Simulation summary

crystal, space group, functional, shear modulus [GPa], Young's modulus [GPa]
Mn2Ge3O8, C2/m, r2SCAN+U, 57, 153